Simulation summary

Within GGA-PBEsol, a neutral vacant Ag site in MgAgCu2 (I-4m2) (32 atoms per supercell, pure elements as reference) is found to have a ΔE_f of 1.05 eV.
A sheet of SnZrO3 (R-3) (3-layer) was studied in r2SCAN+rVV10, where its valence band maximum below the vacuum level equals 5.15 eV.
Cu2PS4 (I-42m) was studied in HSE (remark: doubtful: it includes the strain energy of another functional's geometry), where its E_form equals -0.26 eV per atom.
A (001)-oriented surface of IrCo (I4_1/amd) (film thickness 7.4 Å) was studied in GGA-PBEsol, where its average distance from each atom to its closest neighbor equals 2.520 Å, its distance between the top and bottom atomic planes of the slab equals 5.448 Å and its minimum nearest-neighbour distance equals 2.512 Å.
A neutral vacant S site (site 2 of 3) in Sc8P3S4 (C2/m) (30-atom simulation cell) was studied in HSE, where its average DOS within approximately ±0.4 eV of the Fermi level equals 0.368 states/eV per atom.
TiMo2NbC4 (C2/m) was studied in r2SCAN+SOC, where its average DOS within approximately ±0.2 eV of the Fermi level equals 0.252 states/eV per atom.
Ta2AgCuAl2 (Pm) was studied in HISS (remark: doubtful: the average over energy may be far from the value at the Fermi level itself, and can even change the other way), where its average DOS within approximately ±0.4 eV of the Fermi level equals 0.373 states/eV per atom.
Hf2ZrFe6Al3 (Immm) was studied in GGA-PBEsol, where its atomic volume equals 13.2 Å^3/atom.
Within MACE-MPA-0 (machine-learned potential), neutral antisite Mo on the Ir sublattice (next to 12 Ir) in MoIr7 (Fm-3m) (32-atom supercell, Ir-rich conditions) is found to have a ΔE_f of -0.29 eV.
The (010) surface of BaVSn2F8 (P-1) (11.0 Å film) was studied in PBEsol+DMFT, where its theoretical band gap equals 3.35 eV.
Within r2SCAN+D3(BJ), a sheet of Ti2Sn3SSe9 (Cm) (1 layer) (remark: doubtful: it includes the strain energy of another functional's geometry) is found to have an E_form of -0.64 eV per atom.
A neutral vacant In site (site 1 of 4) in In4Al3As6Sb (Cm) (42 atoms per supercell, pure elements as reference) was studied in r2SCAN+rVV10 (remark: doubtful: it includes the strain energy of another functional's geometry), where its ΔE_f equals 3.84 eV.